A C atom (in C7H9O2Si; bonded to H and 2 C; one of 5 alike) of the adsorbed product of the step O-SiPh(OMe)2* + H2O → O-SiPh(OH)(OMe)* + MeOH (earlier: SiPh(OMe)3 binds at O-H and loses OMe as MeOH) on low-cristobalite SiO2 (101) facet terminated by single silanols at 4.9/nm² (coverage 0.61 per nm²) was studied in r2SCAN ΔSCF on r2SCAN+rVV10 geometries (remark: not checked against measurements; the product may have lower forms), where its core-level C 1s binding-energy shift (relative to C bonded to H and 2 C in gaseous SiPh(OMe)3, a mean over 2 such atoms) equals 0.12 eV, its initial-state part of the C 1s shift (relative to C bonded to H and 2 C in gaseous SiPh(OMe)3, a mean over 2 such atoms) equals 0.50 eV and its final-state (screening) part of the C 1s shift (relative to C bonded to H and 2 C in gaseous SiPh(OMe)3, a mean over 2 such atoms) equals -0.38 eV.

A C atom (in C9H17N2Zr; bonded to H, 2 C and Zr; one of 5 alike) of the adsorbed product of the step O-H* + ZrCp(NMe2)3 → O-Zr(C5H5)(NMe2)2* + HNMe2 on hydroxylated m-HfO2(001) at a bridging OH coverage of 7.6 nm⁻² (coverage 0.95 per nm²) was studied in HSE06 ΔSCF on r2SCAN+rVV10 geometries (remark: not checked against measurements; the product may have lower forms), where its C 1s binding energy shift with respect to C bonded to H, 2 C and Zr in the free CpZr(NMe2)3 molecule equals -0.02 eV.

A C atom (in a molecule with no bond to the surface; bonded to 3 F and C; one of 2 alike) of intact adsorbed hexafluoroacetylacetone (enol) on hydroxyl-terminated α-Al2O3(0001) at a bridging OH coverage of 15.3 nm⁻² (coverage 0.73 per nm²) was studied in r2SCAN ΔSCF on r2SCAN+rVV10 geometries (remark: not checked against measurements; at best metastable, as a reacted form is lower; less sure, as electrons probably drifted into a level that the hole pulls down), where its C 1s BE shift relative to the free Hhfac molecule (C bonded to 3 F and C), 2-atom average equals -1.21 eV and its final-state (screening) part of the C 1s shift (relative to C bonded to 3 F and C in gaseous Hhfac, a mean over 2 such atoms) equals -0.94 eV.